Simulation summary

trigonal C5Mo2Ta2W (P3m1), +2% biaxial strain in the (0001) plane by PBEsol → theoretical band gap 0.00 eV
BeCd2ZnSe4 (Pm) by PBE → theoretical band gap 0.95 eV
orthorhombic ordered Ge1.5Si1.5N4 (Imm2), -1.5% uniaxial strain along [100] by optB86b-vdW → theoretical band gap 2.15 eV
MnGa2O4 (Fd-3m) by HSEsol → theoretical band gap 3.04 eV
pyrochlore Lu2O7Ti2 (Fd-3m) by PBEsol → theoretical band gap 2.52 eV
monoclinic ordered Hf0.5Zr0.5O2 (Pc), +1% biaxial strain in the (010) plane, other dimensions held by HSE06@PBE → theoretical band gap 5.73 eV
CaBe2CS (P3m1), +3.6% biaxial strain in the (0001) plane, other dimensions held by PBE0@PBE → theoretical band gap 2.95 eV
trigonal Al2GaInO6 (P-3m1) by PBE0@PBE → theoretical band gap 5.30 eV